* amorphous In-Ga-Zn oxide (In:Ga:Zn = 4:1:1), O atom (bonded to 2 In and 1 Ga; 3.62 Å from the defect) at interstitial H (charge -1; as H on metal; nearest metals Zn at 1.8 Å, In at 1.8 Å, In at 2.8 Å, Ga at 2.9 Å and In at 3.0 Å): LAK on r²SCAN geometries (remark: such values missed their lab check; a learned potential made the glass; usually not the lowest form at this charge) ¹⁷O quadrupole coupling constant (C_Q) 4.66 MHz
* a-InGaZnO (In:Ga:Zn = 1:3:6), O atom (bonded to 1 In and 3 Zn; 3.16 Å from the defect) at an O vacancy (charge 0; the missing O was bonded to 1 In and 2 Zn; nearest metals Zn at 1.6 Å, Zn at 1.7 Å, In at 1.9 Å, Zn at 3.0 Å and Zn at 3.0 Å): LAK on r²SCAN geometries (remark: such values missed their lab check; a learned potential made the glass) ¹⁷O quadrupole coupling constant (C_Q) 1.31 MHz
* a-InGaZnO (In:Ga:Zn = 3:1:1), O atom (bonded to 4 In and 1 Ga; to 3 In and 1 Ga without the defect; 2.93 Å from the defect) at interstitial H (charge -1; as H on metal; nearest metals In at 1.8 Å, Ga at 1.8 Å, In at 3.1 Å, Ga at 3.1 Å and In at 3.4 Å): LAK on r²SCAN geometries (remark: such values missed their lab check; a learned potential made the glass; usually not the lowest form at this charge) ¹⁷O quadrupole coupling constant (C_Q) 0.76 MHz
* a-InGaZnO (In:Ga:Zn = 3:1:2), O atom (bonded to 3 In and 1 Ga at 1.87 to 2.52 Å), sample 1, generated by quenching, no defect introduced: r²SCAN with semicore states (remark: such values missed their lab check; a learned potential made the glass; the sign means little, as η is near 1) ¹⁷O quadrupole coupling constant (C_Q) -3.04 MHz
* amorphous In-Ga-Zn oxide (In:Ga:Zn = 10:1:1), O atom (bonded to 4 In; 3.84 Å from the defect) at an O vacancy (charge +2; the missing O was bonded to 2 In and 1 Ga; nearest metals In at 2.0 Å, In at 2.2 Å, Ga at 2.3 Å, In at 3.6 Å and Zn at 3.8 Å): LAK on r²SCAN geometries (remark: such values missed their lab check; a learned potential made the glass; includes a lasting rearrangement of the glass) ¹⁷O quadrupole coupling constant (C_Q) 1.54 MHz
* a-InGaZnO (In:Ga:Zn = 1:2:1), O atom (bonded to 1 In and 3 Zn; 3.37 Å from the defect) at an O vacancy (charge 0; the missing O was bonded to 1 In, 1 Ga and 1 Zn; nearest metals Ga at 1.6 Å, Zn at 1.8 Å, In at 2.0 Å, Zn at 3.4 Å and Ga at 3.5 Å): HSE06 on r²SCAN geometries (remark: such values missed their lab check; a learned potential made the glass) ¹⁷O quadrupole coupling constant (C_Q) -1.49 MHz
* InGaZnO₄ (amorphous, quench rate = 3 K/ps), O atom (bonded to 2 In, 1 Ga and 1 Zn at 1.87 to 2.52 Å), sample 4, generated by quenching, no defect introduced: LAK on r²SCAN geometries (remark: such values missed their lab check; a learned potential made the glass) ¹⁷O quadrupole coupling constant (C_Q) -2.47 MHz
* a-InGaZnO (In:Ga:Zn = 2:1:2), O atom (bonded to 1 In, 1 Ga and 2 Zn at 1.83 to 2.26 Å), sample 2, generated by quenching, no defect introduced: DFT-r2SCAN (remark: such values missed their lab check; a learned potential made the glass) ¹⁷O quadrupole coupling constant (C_Q) -1.37 MHz, quadrupole asymmetry parameter η 0.23
* a-InGaZnO (In:Ga:Zn = 3:2:1), O atom (bonded to 3 Ga at 1.85 to 1.87 Å), sample 1, generated by quenching, no defect introduced: HSE06 on r²SCAN geometries (remark: such values missed their lab check; a learned potential made the glass) ¹⁷O quadrupole coupling constant (C_Q) 4.95 MHz
* a-InGaZnO (In:Ga:Zn = 1:1:4), O atom (bonded to 2 In and 2 Zn; 3.17 Å from the defect) at interstitial H (charge -1; as a hydroxyl; nearest metals Ga at 2.5 Å, In at 2.5 Å, In at 2.6 Å, In at 2.7 Å and Zn at 2.8 Å): DFT-r2SCAN (remark: such values missed their lab check; a learned potential made the glass; it may ionize in a larger cell; metals trap two of the electrons, and in HSE06 such forms are almost never as stable as charge +1; includes a lasting rearrangement of the glass) ¹⁷O quadrupole coupling constant (C_Q) 2.86 MHz, quadrupole asymmetry parameter η 0.53
* amorphous Ga₂O₃ (a-Ga₂O₃), O atom (bonded to 3 Ga; 3.86 Å from the defect) at an O vacancy holding one H (charge +1; as H on metal; the missing O was bonded to 3 Ga; nearest metals Ga at 1.8 Å, Ga at 2.0 Å, Ga at 2.3 Å, Ga at 3.1 Å and Ga at 3.2 Å): LAK on r²SCAN geometries (remark: such values missed their lab check; a learned potential made the glass) ¹⁷O quadrupole coupling constant (C_Q) 4.80 MHz
* amorphous oxide of Ga and Zn in the atomic ratio 5:1, O atom (bonded to 4 Ga at 1.89 to 2.12 Å), sample 2, generated by quenching, no defect introduced: r²SCAN with semicore states (remark: such values missed their lab check; a learned potential made the glass) ¹⁷O quadrupole coupling constant (C_Q) 2.23 MHz
* a-InGaZnO (In:Ga:Zn = 1:1:2), O atom (bonded to 1 In, 1 Ga and 1 Zn at 1.82 to 2.05 Å), sample 6, generated by quenching, no defect introduced: r²SCAN with semicore states (remark: such values missed their lab check; a learned potential made the glass; the sign means little, as η is near 1) ¹⁷O quadrupole coupling constant (C_Q) 4.83 MHz
* amorphous In-Ga oxide (In:Ga = 1:2), O atom (bonded to 1 In and 3 Ga; to 1 In and 2 Ga without the defect; 3.02 Å from the defect) at interstitial H (charge -1; as a hydroxyl; nearest metals Ga at 2.3 Å, Ga at 2.5 Å, In at 2.7 Å, Ga at 2.9 Å and In at 3.1 Å): DFT-r2SCAN (remark: such values missed their lab check; a learned potential made the glass; metals trap two of the electrons, and in HSE06 such forms are almost never as stable as charge +1) ¹⁷O quadrupole coupling constant (C_Q) -3.63 MHz, quadrupole asymmetry parameter η 0.15
* a-InGaZnO (In:Ga:Zn = 1:3:2), O atom (bonded to 1 In, 1 Ga and 2 Zn; to 1 In, 1 Ga and 1 Zn without the defect; 3.08 Å from the defect) at an O vacancy (charge 0; the missing O was bonded to 1 In and 2 Ga; nearest metals Ga at 1.5 Å, Ga at 1.6 Å, In at 2.7 Å, Zn at 3.3 Å and In at 3.5 Å): DFT-r2SCAN (remark: such values missed their lab check; a learned potential made the glass) ¹⁷O quadrupole coupling constant (C_Q) -2.92 MHz, quadrupole asymmetry parameter η 0.47
* a-InGaZnO (In:Ga:Zn = 2:2:1), O atom (bonded to 1 In, 1 Ga and 1 Zn at 1.81 to 2.07 Å), sample 4, generated by quenching, no defect introduced: HSE06 on r²SCAN geometries (remark: such values missed their lab check; a learned potential made the glass) ¹⁷O quadrupole coupling constant (C_Q) -5.20 MHz
* a-InGaZnO (In:Ga:Zn = 1:4:1), O atom (bonded to 2 In and 2 Ga at 2.00 to 2.21 Å), sample 1, generated by quenching, no defect introduced: HSE06 on r²SCAN geometries (remark: such values missed their lab check; a learned potential made the glass; the sign means little, as η is near 1) ¹⁷O quadrupole coupling constant (C_Q) 1.48 MHz
* amorphous In₂O₃ (a-In₂O₃), O atom (of a hydroxyl; neighbours In at 2.10 Å (which has 4 O), In at 2.13 Å (5 O); H at 0.983 Å; 0.98 Å from the defect) at interstitial H (charge +1; as a hydroxyl; nearest metals In at 2.7 Å, In at 2.8 Å, In at 3.1 Å, In at 3.2 Å and In at 3.2 Å): DFT-r2SCAN (remark: such values missed their lab check; a learned potential made the glass; includes a lasting rearrangement of the glass; the sign means little, as η is near 1) ¹⁷O quadrupole coupling constant (C_Q) 6.54 MHz, quadrupole asymmetry parameter η 0.88
* amorphous oxide of In and Zn in the atomic ratio 5:1, O atom (bonded to 3 In; 3.70 Å from the defect) at an O vacancy (charge 0; the missing O was bonded to 3 In and 1 Zn; nearest metals In at 1.8 Å, Zn at 2.4 Å, In at 2.6 Å, In at 2.7 Å and In at 3.0 Å): HSE06 on r²SCAN geometries (remark: such values missed their lab check; a learned potential made the glass; it may ionize in a larger cell) ¹⁷O quadrupole coupling constant (C_Q) 6.03 MHz
* a-InGaZnO (In:Ga:Zn = 4:2:3), O atom (bonded to 1 In, 1 Ga and 1 Zn; 3.57 Å from the defect) at an O vacancy (charge +2; the missing O was bonded to 1 In, 1 Ga and 1 Zn; nearest metals Zn at 2.2 Å, In at 2.2 Å, Ga at 2.3 Å, Zn at 3.3 Å and In at 3.4 Å): LAK on r²SCAN geometries (remark: such values missed their lab check; a learned potential made the glass) ¹⁷O quadrupole coupling constant (C_Q) 2.53 MHz
* a-InGaZnO (In:Ga:Zn = 5:1:6), O atom (bonded to 3 In and 1 Zn at 2.09 to 2.28 Å), sample 3, generated by quenching, no defect introduced: LAK on r²SCAN geometries (remark: such values missed their lab check; a learned potential made the glass) ¹⁷O quadrupole coupling constant (C_Q) -1.19 MHz
* a-InGaZnO (In:Ga:Zn = 5:1:3), O atom (bonded to 2 In, 1 Ga and 1 Zn at 1.93 to 2.37 Å), sample 4, generated by quenching, no defect introduced: HSE06 on r²SCAN geometries (remark: such values missed their lab check; a learned potential made the glass) ¹⁷O quadrupole coupling constant (C_Q) -2.11 MHz
* amorphous oxide of In and Zn in the atomic ratio 1:1, O atom (bonded to 4 In; 3.55 Å from the defect) at interstitial H (charge +1; as a hydroxyl; nearest metals In at 2.5 Å, In at 2.6 Å, In at 2.9 Å, In at 3.2 Å and Zn at 3.2 Å): DFT-r2SCAN (remark: such values missed their lab check; a learned potential made the glass; includes a lasting rearrangement of the glass; the sign means little, as η is near 1) ¹⁷O quadrupole coupling constant (C_Q) 2.63 MHz, quadrupole asymmetry parameter η 0.92
* a-InGaZnO (In:Ga:Zn = 2:1:3), O atom (bonded to 1 In and 3 Zn; 3.74 Å from the defect) at interstitial H (charge -1; as a hydroxyl; nearest metals In at 2.5 Å, Zn at 2.7 Å, In at 2.8 Å, In at 2.8 Å and In at 3.1 Å): LAK on r²SCAN geometries (remark: such values missed their lab check; a learned potential made the glass; it may ionize in a larger cell; metals trap two of the electrons, and in HSE06 such forms are almost never as stable as charge +1; includes a lasting rearrangement of the glass; the sign means little, as η is near 1) ¹⁷O quadrupole coupling constant (C_Q) 1.98 MHz